ordered In0.5Ga0.5Sb [No. 26] by PBE+D3(BJ)+SOC (remark: doubtful: it includes the strain energy of another functional's geometry) => formation energy -0.06 eV/atom
VWSi4 [No. 65] by DFT (PBEsol) => formation energy -0.50 eV/atom
Ga5ScN6 [No. 146] by DFT (LDA) (remark: doubtful: it includes the strain energy of another functional's geometry) => formation energy -1.13 eV/atom
Ga2PAs [R3m] by DFT (PBEsol) => formation energy -0.35 eV/atom